r²SCAN, from the optical spectrum gives TiReRuGa in F-43m a free-carrier plasma frequency ωp of 4.91 eV.
HSE predicts that Li4AlH3O2 in R-3m has a calculated lowest direct bandgap of 4.71 eV.